First-principles data

1. FeRhIrPt (Pmmm): r2SCAN shear modulus G 141 GPa, Young's modulus of elasticity 361 GPa, lateral contraction ratio ν 0.28, D_calc 16.3 g/cm^3, bulk modulus B 269 GPa, universal elastic anisotropy (AU) 0.53
2. C14H10Cl4Fe2N8 (P21/c): r²SCAN+rVV10 shear modulus G 9.5 GPa, Young's modulus of elasticity 24.8 GPa, lateral contraction ratio ν 0.30, D_calc 2.13 g/cm^3, bulk modulus B 20.2 GPa, universal elastic anisotropy (AU) 2.0
3. ZnMnTiS4 (Imma): r2SCAN shear modulus G 32.1 GPa, Young's modulus of elasticity 84.9 GPa, lateral contraction ratio ν 0.32, D_calc 3.72 g/cm^3, bulk modulus B 79.6 GPa, universal elastic anisotropy (AU) 0.72
4. Mn6FeZnN2 (P4/mmm): r2SCAN shear modulus G 84.9 GPa, Young's modulus of elasticity 207 GPa, lateral contraction ratio ν 0.22, D_calc 6.55 g/cm^3, bulk modulus B 124 GPa, universal elastic anisotropy (AU) 0.06
5. Y2NiIr3Ga4 (P-4m2): r2SCAN shear modulus G 34.9 GPa, Young's modulus of elasticity 97.1 GPa, lateral contraction ratio ν 0.39, D_calc 10.4 g/cm^3, bulk modulus B 146 GPa, universal elastic anisotropy (AU) 0.32
6. Sr2RuGa6 (P-3m1): r2SCAN shear modulus G 26.7 GPa, Young's modulus of elasticity 69.4 GPa, lateral contraction ratio ν 0.30, D_calc 6.30 g/cm^3, bulk modulus B 56.2 GPa, universal elastic anisotropy (AU) 0.82
7. W2CrRh9 (P4/mmm): r2SCAN shear modulus G 163 GPa, Young's modulus of elasticity 408 GPa, lateral contraction ratio ν 0.25, D_calc 13.3 g/cm^3, bulk modulus B 273 GPa, universal elastic anisotropy (AU) 0.28
8. BiAl2Se4 (P4/nnc): r²SCAN+rVV10 shear modulus G 21.2 GPa, Young's modulus of elasticity 50.1 GPa, lateral contraction ratio ν 0.18, D_calc 5.09 g/cm^3, bulk modulus B 24.7 GPa, universal elastic anisotropy (AU) 0.53